amorphous InGaZnO4 (cooled at 270 K/ps), O atom (bonded to 2 In and 1 Ga; 2.74 Å from the defect) at an O vacancy holding one H (charge -1; as H on metal; the missing O was bonded to 2 In and 2 Ga; nearest metals Ga at 2.1 Å, In at 2.4 Å, Ga at 2.4 Å, In at 2.8 Å and In at 3.2 Å) by r2SCAN (remark: such values missed their lab check; a learned potential made the glass; it may ionize in a larger cell; metals trap two of the electrons, and in HSE06 such forms are almost never as stable as charge +1; includes a lasting rearrangement of the glass) → oxygen-17 quadrupolar coupling C_Q 4.86 MHz, EFG asymmetry parameter η 0.61